Simulation summary

At the rev-vdW-DF2 level, surface-bound Ta(CO)2 on silicon-terminated TaSi2(10-12) shows a minimum bond length from adsorbed-species tantalum to surface silicon of 2.55 Å, a nearest-neighbor distance from adsorbate Ta to surface Ta of 3.17 Å, a maximum Ta–C bond distance in the adsorbate of 2.12 Å and a length of the C–O bond in the adsorbed state of 1.16 Å.

At the r2SCAN+rVV10 level, tetrahydrofuran adsorbed on α-cristobalite SiO2(101) with 4.9 single silanols per nm² (undissociated, 0.61 molecules/nm²) (remark: this method missed its lab check) shows an adsorption energy, negative when adsorption is favourable of -0.82 eV.

According to RPBE//r2SCAN+rVV10, the reaction OH(surface) + HBr(g) → Br(surface) + H2O(g) on amorphous HfO2 with an initial OH coverage of 6.7 nm⁻², after substitution of 5.0 OH/nm² by Br (surface area of 1.20 nm² per cell) (remark: not checked against measurements; a rebuilt layer, which a real surface needn't reach; one patch of a glass that a learned potential made) has a mean energy of reaction for building up this coverage from zero of -0.20 eV and a coverage-averaged reaction energy, 3.3 nm⁻² → this coverage of 0.12 eV.

According to r2SCAN+rVV10, silicon dangling bond with two Si neighbors and one O neighbor, near the interface between Si(001) and Al2O3 (0.6 Å into the Si from interface 1, the upper (001) face of Si against Al2O3, total charge 0, reaction: Si• + H2O → Si-OH + H) (remark: one path at one site in one model; the released atom ends up bonded, not free; an end point may not be fully relaxed; the path dips below its start; not checked against measurements) has an energy change from the isolated neutral dangling bond and gaseous H2O to the initial state of -0.40 eV.

According to LAK on r2SCAN geometries, an O atom (bonded to 2 In and 1 Zn; 3.86 Å from the defect) at an O vacancy holding one H (charge +1; as H on metal; the missing O was bonded to 1 In, 1 Ga and 2 Zn; nearest metals Zn at 1.6 Å, In at 2.0 Å, Ga at 2.5 Å, Zn at 3.1 Å and Zn at 3.3 Å) in amorphous In-Ga-Zn oxide (In:Ga:Zn = 1:1:2) (remark: such values missed their lab check; a learned potential made the glass; includes a lasting rearrangement of the glass) has a ¹⁷O NMR quadrupolar coupling parameter C_Q of 4.06 MHz.

According to r2SCAN + Boltzmann transport with a constant mean free path, L12 Ni3Sn in Pm-3m (structure optimized with r2SCAN) (remark: not checked against measurements) has a relative resistivity change in a transverse magnetic field (orbital effect, averaged over three axes, B times mean free path of 100 T nm) of 1.2 %, a relative resistivity change in a transverse magnetic field (orbital effect, averaged over three axes, B times mean free path of 1000 T nm) of 40 %, a three-axis-averaged longitudinal orbital magnetoresistance at Bλ = 100 T·nm of 0.29 % and a three-axis-averaged longitudinal orbital magnetoresistance at Bλ = 1000 T·nm of 4.3 %.

According to ωB97M-V//r2SCAN+rVV10, the reaction Al* + 3 F* + 3 HCOOH(g) → Al vacancy + Al(HCOO)3(g) + 3 HF(g) at a top Al atom (originally bonded to 2 O and 2 F) on amorphous Al2O3 with 7.2 F/nm² (surface area of 1.11 nm² per cell) (remark: r2SCAN+rVV10 missed its lab check on which materials etch; one patch of a glass that a learned potential made; the surface is metastable, as it has a lower form) has a net reaction energy per atom removed of 2.97 eV.

At the HSE06 on r2SCAN geometries level, an In atom (neighbours O at 2.08, 2.13, 2.15, 2.25 and 2.27 Å; nearest metal Ga at 2.85 Å; 2.31 Å from the defect) at an O vacancy (charge +1; the missing O was bonded to 1 In, 2 Ga and 1 Zn; nearest metals Ga at 1.8 Å, In at 2.3 Å, Zn at 2.7 Å, Ga at 2.8 Å and Zn at 3.2 Å) in amorphous In-Ga-Zn-O (In:Ga:Zn = 1:4:1) (remark: a learned potential made the glass; this form is never the stable one in HSE06) shows a s-projected atomic spin population (PAW sphere) of 0.038 electrons, a p spin population ρp inside the atom's PAW sphere of 0.028 electrons and a nd↑ − nd↓ in the atom's PAW sphere of 0.010 electrons.

According to r2SCAN+rVV10, parallel bilayer WSe2 on the sliding pathway with initial state AbA BcB and final state AbA CaC (layers pressed together at 8 GPa, registry given from bottom to top, anions as capital letters) (remark: not checked against measurements) has a monolayer 2D elastic constant C11 of 132.2 N/m and a monolayer 2D elastic constant C12 of 25.9 N/m.

At the LC-ωPBE-D3(BJ)/SMD//B3LYP-D4 level, H3O⁺-assisted hydrolytic cleavage of the Si–O linkage of Si(OH)3-OGe(OH)3 (a molecular model of SiGe oxide) in water (3 additional explicit water molecules, 1 M etchant, associative mechanism) (remark: this method missed its lab check; the change with temperature is unreliable; probably too high, as the hydronium must stay beside the bond) shows a log10 k (Eyring, per bond, k in s⁻¹, 80 °C, 1 M etchant) of -2.1 and a log10 k (Eyring, per bond, k in s⁻¹, 160 °C, 1 M etchant) of -1.5.

According to LC-ωPBE, a Si dangling bond (backed by three O) near the interface of SiO2 on Si0.5Ge0.5(001) strained to Si (3.6 Å into the amorphous SiO2 from interface 2, total charge 0, reaction: Si• + HF → Si-F + H) (remark: one path at one site in one model; the released atom ends up bonded, not free; not checked against measurements) has an Ea,fwd of 1.09 eV.

At the DFT-PBEsol level, wurtzite Al0.67Sc0.33N with La on 16.7% of the cation sites ((0001) film at 0% biaxial strain, one quasi-random Al24Sc16La8N48 cell) (remark: not checked against measurements) shows a static dielectric tensor component ε11 = ε22 at constant strain (3 ∥ c) of 14.28 and a c-axis static dielectric constant, strain-clamped of 17.82.

According to scalar-relativistic r2SCAN, a free pair of neutral lithium and selenium atoms (in the lowest electronic state located) has a highest occupied molecular orbital energy at a separation of 0.8 Å of -4.22 eV, a highest occupied molecular orbital energy at a separation of 0.9 Å of -4.18 eV, a highest occupied molecular orbital energy at a separation of 1 Å of -4.18 eV, a highest occupied molecular orbital energy at a separation of 1.1 Å of -4.39 eV, a highest occupied molecular orbital energy at a separation of 1.2 Å of -4.99 eV and a highest occupied molecular orbital energy at a separation of 1.3 Å of -5.64 eV.

At the r2SCAN on HSE06 geometries level, As on the Al site in wurtzite AlN in P63mc (charge +1, spin 1/2, about Cs symmetry, nucleus: As with 4 N at 1.92 to 2.04 Å, part of the defect, 2.04 Å from the atom with the most spin) (remark: this charge is never the stable one; the isotropic part lacks core polarization; in a test radical the isotropic part was over 25% off the all-electron value) shows an A_iso(⁷⁵As) of 5371 MHz and an axial component T of the As-75 hyperfine tensor (A∥ = a_iso + 2T) of 19.0 MHz.

According to DFT-HSE06, the complex formed by F on the O site and Si on the Zr site in m-O2Zr (most stable geometry for each charge state) (remark: not checked against measurements) has a lowest principal elastic dipole moment at charge -1 and EF = Ev (positive sign: defect expands the lattice) of 4.9 eV, an intermediate principal value of the elastic dipole tensor (positive = expansive) for charge state -1, Fermi level at the VBM of 8.1 eV and a largest elastic dipole eigenvalue at charge -1, Fermi energy at the valence-band maximum (positive if the lattice expands) of 13.3 eV.

According to r2SCAN-D4/SMD//B3LYP-D4 with no outer waters, the aqueous conversion of [Zn(C6H5O7)(H2O)3]⁻ (octahedral, singlet, ligand bound by 1 alcohol OH and 2 carboxyl O, protonated at coordinated alcohol O) to [Zn(C6H5O7)(H2O)2]⁻ (trigonal bipyramidal, singlet, ligand bound by 1 alcohol OH and 2 carboxyl O, protonated at coordinated alcohol O) (balanced by liquid water; ligand, in any protonation state: citrate) (remark: not checked against measurements) has a standard free energy change ΔG° at 25 °C of 9.1 kJ/mol.

At the optB88-vdW//rev-vdW-DF2 level, the reaction cyclo[C(CH(CH3)2)CHCHC(CH3)(O)CHCH]* → cymene* + O* on Ru(10-11) (cymene: p-cymene) (remark: not checked against measurements) shows a reaction energy for separately adsorbed reactants and products of -1.16 eV.

At the HSE06 + Boltzmann transport with a constant mean free path level, LiSe2Zr in P-3m1 (structure optimized with r2SCAN) (remark: the same calculation in r2SCAN missed its lab check; the lattice has imaginary phonons at 295 K in one or more functionals; so anisotropic that a polycrystal's value can lie far from the mean) shows an ordinary Hall coefficient for B ∥ a and ωcτ ≪ 1 at 295 K (RH < 0 for electrons) of -2.09 ×10⁻¹⁰ m³/C, an ordinary Hall coefficient R0 in the low-field limit (T = 295 K, H ∥ c, negative for electrons) of -4.02 ×10⁻¹⁰ m³/C and an orientationally averaged weak-field ordinary Hall coefficient at 295 K of -2.74 ×10⁻¹⁰ m³/C.

At the a mean-field microkinetic model on RPBE//rev-vdW-DF2 (worse than guessing on published processes) level, three-step thermal ALD of CoSi on cobalt/silicon-terminated CoSi(100) with Co(acac)3, Si2Cl6 and H2 pulsed in that order (doses: 10 Pa for 2 s then 100 Pa for 10 s then 100 Pa for 10 s, with 5 s purges, acac: acetylacetonate) (remark: this model missed its lab check; the model has no sink for the precursor's carbon, so any that stays limits growth; some by-products' volatility is assumed; no growth of CoSi; that may be false, as this functional puts deposition too far uphill) shows a net per-cycle Co growth at 100 °C of 0.00 atoms/nm², a net per-cycle Si growth at 100 °C of 0.00 atoms/nm², a net per-cycle Co growth at 200 °C of 0.00 atoms/nm², a net per-cycle Si growth at 200 °C of 0.00 atoms/nm², a net per-cycle Co growth at 300 °C of 0.00 atoms/nm² and a net per-cycle Si growth at 300 °C of 0.00 atoms/nm².

According to DFT-PBEsol, interstitial oxygen at the asymmetric Σ27 grain boundary (1 -4 1)/(-11 -4 5) in body-centred cubic molybdenum (35.4° misorientation) (position 3 in the MLIP stability order of 87 sites (most stable = 1), coverage of 0.79 solute atoms per nm²) (remark: not checked against measurements) has a segregation energy E_seg, referenced to the lowest-energy site in bulk Mo (negative means segregation is favorable) of -2.49 eV.

At the ωB97M-V//ωB97X-D3(BJ) level, the Ga(CH3CH)(C2H5)2 + H2 abstraction channel of the gas-phase H + Ga(C2H5)3 reaction (remark: this method missed its lab check on activation energies) shows an enthalpy of the doublet transition state relative to the separated reactants at 298 K of 19.5 kJ/mol.

At the LAK on r2SCAN geometries level, Ge (Fd-3m) with Al on 1.56% of the Ge sites (6.8×10²⁰ cm⁻³) (periodic array of neutral dopants, at the undoped r2SCAN lattice, no spin-orbit coupling, conduction band edge taken at L) (remark: not checked against measurements) shows a change in energy on doping of the lowest level arising from the conduction band edge splitting of 0.035 eV, a spectral weight carried by the lowest level arising from the conduction-band-edge splitting of 84 %, a conduction band edge shift ΔEc on doping (second-lowest split level) of 0.254 eV and a spectral weight of the second-lowest sublevel of the split CBM of 12 %.

At the rev-vdW-DF2 level, Al(N(CH3)2) adsorbed on Al-terminated θ-CuAl2(001) (remark: this method missed its lab check) shows a ΔE_form (ref. Al(s), CH4(g), NH3(g), H2(g)) of 0.95 eV.

At the DD-PBE0 on HSE06 geometries level, the complex formed by a substitutional Sb impurity and a substitutional Zn impurity in diamond cubic Si (charge 0, spin 1/2, about Cs symmetry, nucleus: Si with 4 Si at 2.35 to 2.36 Å, 3.79 Å from the atom with the most spin, mean of 2 alike, the lower in isotropic coupling's size of 2 such) (remark: probably depends on the cell's size; the isotropic part lacks core polarization) shows an isotropic HFCC of ²⁹Si of -4.08 MHz and an axial spin-dipolar term b of the ²⁹Si A-tensor (A∥ = a_iso + 2b) of -2.28 MHz.